Calculated properties

| formula | symmetry | method | remark | result |
|---|---|---|---|---|
| CsBaP | P4/nmm, #129 | DFT-PBEsol | - | enthalpy of formation -0.7 eV atom⁻¹ |
| Ni<sub>6</sub>AgAl<sub>2</sub> | Fmmm, #69 | DFT-HSE06 | doubtful: it relaxed to a cell whose proportions differ from the given one's by over 8% | atomic volume 12 Å³/atom |
| Ti<sub>2</sub>Cu<sub>3</sub>Al | Cmmm, #65 | DFT-PBEsol | - | unit cell dimension a 4.116 angstrom; lattice parameter b 12.64 angstrom; c 3.139 angstrom; mass density 6.372 g/cm3; average nearest-neighbor distance 2.547 angstrom |
| MgAg<sub>2</sub>SnS<sub>4</sub> | I-42m, #121 | MS1 | - | theoretical minimum direct band gap 0.917 eV |